mBJ predicts that monoclinic CsRb2Ir3S6 (cesium rubidium iridium sulfide) (space group No. 8) ((001)-plane biaxial strain: +2%, cell clamped out of plane) has a calculated band gap of 1.92 eV.

Stillinger-Weber (force field) predicts that monoclinic ordered Hg0.5Zn0.5Se0.75Te0.25 (space group No. 8) (-2.4% (001) biaxial strain) has an energy relative to the unstrained cell of 8.736 meV/atom and a mean in-plane stress, positive in tension of -2.224 GPa.

r²SCAN predicts that trigonal Zn2Ba2O2SeTe (space group No. 156) has a static dielectric constant of 11.6.

r²SCAN predicts that tetragonal ordered BaMg2PSb0.5As0.5 (space group No. 107) has a calculated smallest direct gap of 1.504 eV.

r²SCAN predicts that Sc2Ag2AlIn (space group Pm) has a mean distance from Al to its 3 nearest neighbours of 2.671 Å.

r²SCAN predicts that NbO-type molybdenum mononitride has an electron-phonon coupling constant λ of 0.795 and an electrons' mean free path at 300 K of 5.737 nm.

r²SCAN gives orthorhombic LiInMn2Sn2 intermetallic (space group No. 74) a formation energy of -0.10 eV/atom.

r²SCAN predicts that tetragonal calcium ferrate(VI) (space group No. 88) (remark: without LO-TO splitting) has a highest zone-center phonon frequency of 876 cm-1.